When ordered In$_{0.25}$Ga$_{0.75}$As$_{0.5}$P$_{0.5}$ [Amm2] is calculated with DFT-PBEsol, the formation energy is -0.29 eV/atom.
When V$_3$N [P6$_3$22] is calculated with MS-B86bl, the formation energy is -0.63 eV/atom.
When TaIrGe [P$\bar{6}$m2] is calculated with DFT-HSE06, the formation energy is -0.65 eV/atom.
When LiIn$_2$AsTe$_2$ [I$\bar{4}$m2] is calculated with PET-OMAD-S (machine-learned potential), the formation energy is -0.45 eV/atom.
When In$_3$Ga$_2$P$_2$Bi$_3$ [C2] is calculated with DFT (LDA) (remark: doubtful: it includes the strain energy of another functional's geometry), the formation energy is -0.05 eV/atom.
When ScCu4Ga [Cmmm] is calculated with DFT-r2SCAN, the formation energy is -0.27 eV/atom.
When ordered Zr$_{0.25}$Ti$_{0.75}$Ag [P4mm] is calculated with TM (remark: doubtful: it includes the strain energy of another functional's geometry), the formation energy is -0.04 eV/atom.
When Hf$_2$Zr$_3$NbN$_6$ [P$\bar{6}$2m] is calculated with DFT-PBEsol, the formation energy is -1.77 eV/atom.
When ordered W$_{0.5}$Mo$_{0.5}$Si$_2$ [P4/mmm] is calculated with WC, the formation energy is -0.49 eV/atom.
We ran DFT (LDA) on AlScZr$_2$ [P4mm] and found that its formation energy is -0.24 eV/atom.
We ran DFT-PBEsol on ordered In$_{0.25}$Al$_{0.75}$P$_{0.75}$Sb$_{0.25}$ [Amm2] and found that its formation energy is -0.30 eV/atom.
When SrMgAu2Ga2 [P-3m1] is calculated with DFT-r2SCAN, the formation energy is -0.64 eV/atom.